Within mBEEF, MnCu2SO6 (space group R3) (remark: doubtful: it includes the strain energy of another functional's geometry) is found to have a ΔHf of -0.9 eV per atom.